Calculated properties

We ran DFT (LDA) on Cu2 P2 Sn1 (space group P-3m1) and found that its electronic DOS in a window of about ±0.2 eV centered on the Fermi energy is 0.448 states/eV per atom.
We ran DFT-PBEsol on As1 Ga2 Sb1 (space group R3m) (+1% biaxial strain in the (10-10) plane) and found that its electronic DOS in a window of about ±0.2 eV centered on the Fermi energy is 0.033 states/eV per atom, its strain energy is 1.693 meV per atom and its mean in-plane stress (negative in compression) is 1.153 GPa.
We ran optB88-vdW on tetra-auricupride (AuCu) (-4.5% biaxial strain in the (100) plane, other dimensions held) and found that its electronic DOS in a window of about ±0.2 eV centered on the Fermi energy is 0.280 states/eV per atom, its mean carrier speed at the Fermi energy is 11.30 10⁵ m/s, its strain energy is 67.88 meV per atom and its mean in-plane stress (negative in compression) is -17.68 GPa.
When Co1 Hf6 S2 (space group P-62m) is calculated with DFT (r2SCAN), the electronic DOS in a window of about ±0.2 eV centered on the Fermi energy is 0.485 states/eV per atom.